{"formula": "Sr2CuTeO6", "sg": "I4/m, tetragonal", "xc": "DFT-HSE06", "κ-weighted median phonon MFP (HSE06, BTE, 300 K) [nm]": 6.3, "four-phonon scattering fraction for heat-carrying phonons at 300 K (BTE, HSE06) [%]": 19.1, "κL enhancement of the isotopically pure crystal over natural abundance at 300 K in HSE06 [%]": 0.26}
{"formula": "CuHg2AlTe4", "sg": "I-4, tetragonal", "case": "temperature: 300, mass of: Hg, mass: 65.4", "xc": "Boltzmann equation in r2SCAN+rVV10, with Hg's mass set to 65.4", "share of κ_lat due to interband phonon tunnelling at 300 K (r2SCAN, Boltzmann equation, mass substitution on one element) [%]": 4.61, "relative weight of four-phonon processes in the scattering of heat-conducting phonons at 300 K after changing the mass of one atomic species (r2SCAN Boltzmann transport) [%]": 29.3, "phonon mean free path at 50% cumulative lattice thermal conductivity at 300 K (BTE, r2SCAN, one element's mass changed) [nm]": 65.5, "BTE-calculated LTC along the a axis at 300 K using r2SCAN with one element assigned a different mass [W/(m·K)]": 2.11, "b-axis lattice thermal conductivity at 300 K (BTE, r2SCAN) with the atomic mass of one element changed [W/(m·K)]": 2.11, "r²SCAN Boltzmann transport lattice thermal conductivity κ_lat along c at 300 K with an artificial mass for one element [W/(m·K)]": 2.06}